According to rigid-ion Morse (force field), trigonal Sn<sub>2</sub>ZrBa<sub>3</sub>O<sub>9</sub> (space group No. 164) has a cell volume per atom of 14.3 Å^3/atom.

At the DFT-PBEsol level, a slab model of the (001) surface of Cu (copper) (ca. 7 Å thick, outermost copper exchanged for cobalt) shows a work function Φ of 4.94 eV.